DFT results

Ta2N (space group P-3m1), free-standing 0.62 nm diameter [10-10] nanowire, 12 atoms per repeat, as Ta8N4 by r²SCAN => broken-bond fraction of the ideal bulk-truncated structure (bulk bonds ≤ 2.61 Å) 17 %, share of atoms with fewer nearest neighbours than in the bulk (ideal cut) 50 %